First-principles data

| Crystal | Symmetry | Case | Theory | Result |
|---|---|---|---|---|
| Ge3Si | P3m1 | - | DFT-r2SCAN | modulus of rigidity (G) 60 GPa; E-modulus 142 GPa |
| Li$_2$RbI$_2$Br | Pmn2$_1$, No. 31 | - | r2SCAN+rVV10, at 0 K, by one route | P$_{sp}$ 16.9 μC/cm² |
| Ta2VMn3 | P-3m1 | - | DFT-r2SCAN | modulus of rigidity (G) 126 GPa; E-modulus 323 GPa |
| V$_2$SiO$_4$ | Fd$\bar{3}$m, No. 227 | temperature: 300 | DFT-HSE06 | relative contribution of four-phonon processes to the scattering of heat-carrying modes at 300 K, from the Boltzmann transport equation with HSE06 10.0 %; phonon mean free path at 50% cumulative lattice thermal conductivity at 300 K (BTE, HSE06) 90.4 nm |
| Po2Te | P-3m1 | - | optB86b-vdW | magnetization M 0.00 μB per atom |
| Ta$_2$Zr$_3$Hf$_2$ZnO$_{16}$ (22$\bar{1}$) | P2$_1$, No. 4 | - | DFT-r2SCAN | surface energy 1.18 J m⁻² |
| Ta4Ag7Al29 | P4/mmm | - | r2SCAN, for the best-conducting or the mean polarisation | energy ħω_pl of the lowest plasma resonance (highest-conductivity or mean polarisation) 16.19 eV |
| gold aluminum tin telluride AuAlSnTe$_4$ | I$\bar{4}$, No. 82 | temperature: 300 | derived from AMSET without the carriers' screening of phonons (r2SCAN's bands fitted to HSE06's, with spin-orbit coupling), and from the phonons' Boltzmann equation (r2SCAN+rVV10) | figure of merit zT at 600 K and optimal hole doping, with κ$_l$ scaled from its 300 K value 0.77 |